[HSE06] La2AlTaO4N2 (I4/mmm): computed band gap = 3.1 eV
[r2SCAN+rVV10] KAl2SbO6 (Cm): enthalpy of formation = -2.6 eV per atom